DFT results

In₂GaAlS₆ (No. 187), pressure: 1 GPa by revPBE+D3(BJ) -> hole mass (harmonic mean over directions) 0.830 m_e
sodium tetrafluoroaurate (No. 140), +1% isotropic strain within the (110) plane by GGA-PBEsol (remark: doubtful) -> hole mass (harmonic mean over directions) 2.230 m_e
Ga₃ScO₆ (No. 146) by r²SCAN -> hole mass (harmonic mean over directions) 1.957 m_e, shear modulus (Hill average) 92.12 GPa, Young's modulus (Hill average) 242.0 GPa, elastic constant C11 374.8 GPa, elastic constant C12 180.7 GPa
Li2ScAsS4 (C2/m) by GGA-PBEsol -> hole mass (harmonic mean over directions) 0.730 m_e